Calculated properties

We ran PBEsol ΔSCF on r2SCAN+rVV10 geometries on a Cl atom (in Cl3Si; bonded to Si; one of 2 alike) of reacted SiCl4 (split into Cl3Si (on N and Si) and Cl (on Si)) on bare β-Si3N4(0001) (coverage 0.67 per nm²) (remark: its lab check passed, but had no case like this; the surface is metastable, as it has a lower form; other products may be lower) and found that its core-level Cl 2p3/2 binding energy (from the vacuum level of the adsorbate-free surface, calibrated to one measured line) is 205.61 eV.
When a Cl atom (bonded to Ta; Cl-Ta 2.32 Å) of intact adsorbed TaCl5 on pristine am-InGaZnO4 surface (coverage = 0.86/nm2) is calculated with r2SCAN ΔSCF on r2SCAN+rVV10 geometries (remark: its lab check passed, but had no case like this; one small patch, and a learned potential made the glass; partly dissociated, with a bond stretched by over 18%; a bond of the surface opens), the core-level Cl 2p3/2 binding energy (from the vacuum level of the adsorbate-free surface, calibrated to one measured line) is 204.51 eV.
When a Cl atom (in Cl3MoO; bonded to Mo) of reacted MoOCl4 (split into Cl3MoO (on Cu) and Cl (on Cu)) on clean Cu(111) surface (coverage = 1.14/nm2) is calculated with r2SCAN ΔSCF on r2SCAN+rVV10 geometries (remark: its lab check passed, but had no case like this; other products may be lower; a charge-transfer final state, so the main line may lie higher), the core-level Cl 2p3/2 binding energy (from the Fermi level, calibrated to one measured line) is 197.63 eV.
When a Cl atom (bonded to Si; one of 3 alike) of intact adsorbed Si2Cl6 on Ru(0001)-(2×2) with 0.25 ML of O in hcp sites (coverage = 0.99/nm2) is calculated with RPBE ΔSCF on r2SCAN+rVV10 geometries (remark: its lab check passed, but had no case like this; at best metastable, as a reacted form is lower), the core-level Cl 2p3/2 binding energy (from the Fermi level, calibrated to one measured line) is 199.14 eV.
When a Cl atom (in BCl; bonded to B) of reacted BCl3 (split into BCl (on Co) and 2 × Cl (on Co)) on clean Co(0001) surface (coverage = 1.19/nm2) is calculated with RPBE ΔSCF on r2SCAN+rVV10 geometries (remark: its lab check passed, but had no case like this; other products may be lower), the core-level Cl 2p3/2 binding energy (from the Fermi level, calibrated to one measured line) is 199.09 eV.
When a Cl atom (bonded to Al and 2 Ru of the surface; one of 2 alike) of reacted SiCl4 (split into Cl2Si (on Ru) and 2 × Cl (on Al and Ru)) on clean (110) surface of RuAl (coverage = 1.00/nm2) is calculated with RPBE ΔSCF on r2SCAN+rVV10 geometries (remark: its lab check passed, but had no case like this; other products may be lower), the core-level Cl 2p3/2 binding energy (from the Fermi level, calibrated to one measured line) is 198.91 eV.
When a Cl atom (bonded to Al) of intact adsorbed AlMeCl2 on clean Ir(111) surface (coverage = 0.98/nm2) is calculated with RPBE ΔSCF on r2SCAN+rVV10 geometries (remark: its lab check passed, but had no case like this), the core-level Cl 2p3/2 binding energy (from the Fermi level, calibrated to one measured line) is 198.35 eV.
When a Cl atom (bonded to Ti, and to Al of the surface; Cl-Ti 2.47 Å, Cl-surface Al 2.27 Å) of intact adsorbed TiCl4 on clean α-Al2O3(0001) surface (coverage = 0.73/nm2) is calculated with r2SCAN ΔSCF on r2SCAN+rVV10 geometries (remark: its lab check passed, but had no case like this; partly dissociated, with a bond stretched by over 18%), the core-level Cl 2p3/2 binding energy (from the vacuum level of the adsorbate-free surface, calibrated to one measured line) is 204.83 eV.